Calculated properties

We ran r2SCAN shifted to the HSE06 gap on SrMoON$_2$ (P1) and found that its long-wavelength limit of the optical refractive index n$_∞$ is 2.87, its electronic contribution to the dielectric constant is 8.25, its 589 nm refractive index is 3.26, its long-wavelength birefringence is 0.312, its birefringence at a wavelength of 589 nm is 0.622 and its absorption threshold for vertical transitions at α = 1 μm⁻¹ is 1.88 eV.
We ran r2SCAN shifted to the HSE06 gap on Ca2MgMoN4 (Pmn21) and found that its long-wavelength limit of the optical refractive index n$_∞$ is 2.29, its electronic contribution to the dielectric constant is 5.26, its 589 nm refractive index is 2.40, its long-wavelength birefringence is 0.034, its birefringence at a wavelength of 589 nm is 0.048 and its ν$_d$ is 16.
When C$_6$H$_{11}$NO$_2$ (P-1) is calculated with r2SCAN+rVV10 shifted to the HSE06 gap, the long-wavelength limit of the optical refractive index n$_∞$ is 1.62, the electronic contribution to the dielectric constant is 2.61, the 589 nm refractive index is 1.63, the long-wavelength birefringence is 0.103, the birefringence at a wavelength of 589 nm is 0.109 and the ν$_d$ is 68.
When C$_8$H$_5$NO$_6$ (C2/c) is calculated with r2SCAN+rVV10 shifted to the HSE06 gap, the long-wavelength limit of the optical refractive index n$_∞$ is 1.74, the electronic contribution to the dielectric constant is 3.04, the 589 nm refractive index is 1.79, the long-wavelength birefringence is 0.282, the birefringence at a wavelength of 589 nm is 0.311 and the ν$_d$ is 22.